Computed values

At the r²SCAN ΔSCF on r²SCAN+rVV10 geometries level, a surface Co atom (bonded to 2 H and 9 Co; 0.1 Å above the adsorbate-free surface's top heavy atom; one of 2 alike) beside reacted H2 (split into 2 × H (on Co)) on uncovered (0001) face of cobalt (coverage 1.19 per nm²) (remark: other products may be lower; about the mean of a spin-split line) shows a XPS chemical shift of Co 2p3/2 from the substrate component of -0.10 eV, an initial-state part of BE(Co 2p3/2) − BE(substrate Co 2p3/2) of -0.09 eV and a Co 2p3/2 core-level shift from the substrate line (final-state part only) of -0.01 eV. According to RPBE ΔSCF on r²SCAN+rVV10 geometries, a surface Co atom (bonded to 7 Si, and to 2 C of the adsorbate; 0.4 Å below the adsorbate-free surface's top heavy atom; one of 3 alike) beside intact adsorbed benzene on pristine CoSi2(111) terminated by a complete Si–Co–Si triple layer (coverage 0.91 per nm²) (remark: its lab check passed, but had no case like this) has a XPS chemical shift of Co 2p3/2 from the substrate component of 0.08 eV.